Simulation summary

At the r2SCAN+rVV10 level, C12H12B2N4 in P21/c shows a nearest neighbours (H–N) of 1.01 Å, a nearest neighbours (C–H) of 1.08 Å, a nearest neighbours (C–N) of 1.38 Å and a nearest neighbours (B–N) of 1.44 Å.

At the r2SCAN+rVV10 level, MnTeS2 in No. 10 shows a nearest neighbours (Mn–S) of 2.32 Å and a nearest neighbours (Te–Te) of 2.74 Å.

At the r2SCAN + spin-orbit coupling level, AgCuHgSiS4 in No. 82 shows a valence spin splitting of 1 meV, a valence spin splitting coefficient α of 0.10 eV Å and a conduction spin splitting of 0.00 meV.

At the r2SCAN meta-GGA level, Ca2MgPd4As3 in No. 115 shows a nearest neighbours (Pd–As) of 2.42 Å, a nearest neighbours (Mg–Pd) of 2.62 Å and a nearest neighbours (Ca–As) of 3.13 Å.